Computed values

According to r2SCAN, Bi₅AsSe₄Te₅ (P3m1, trigonal) (remark: doubtful: the gap is so narrow that the bands may be inverted) has a mean electron mass of 0.36 m_e.